DFT results

Task: estimate the DFT-PBEsol result for Ru2Co3Ga (Cmmm, orthorhombic).
Answer: cell volume per atom 11.9 Å³ per atom

Q: What does DFT-HSE06 give for Pd4Ag2MgZn (P4/mmm, tetragonal)?
A: The cell volume per atom is 15.6 Å³ per atom.

Task: estimate the DFT-HSE06 result for PbMg2S3 (P3m1, trigonal).
Answer: cell volume per atom 26.3 Å³ per atom

Task: estimate the DFT-HSE06 result for Mg3Hg3Se5Te (P3m1, trigonal).
Answer: cell volume per atom 28.9 Å³ per atom